First-principles data

Q: What does r2SCAN give for AgCu2PSe4 (Pmn21) (temperature: 300)?
A: The r2SCAN-BTE phonon thermal conductivity at 300 K, maximised over all directions is 0.77 W m⁻¹ K⁻¹, the lowest principal lattice thermal conductivity at 300 K from the phonon Boltzmann equation with r2SCAN force constants is 0.71 W m⁻¹ K⁻¹, the κph anisotropy ratio (max/min, 300 K, r2SCAN-BTE) is 1.09, the isotopically pure average lattice thermal conductivity at 300 K (r2SCAN, BTE) is 0.74 W m⁻¹ K⁻¹, the average frequency-normalised phonon linewidth at 300 K (Boltzmann transport, r2SCAN) is 6.3 % and the r2SCAN BTE coherent share of κ_lat at 300 K is 20 %.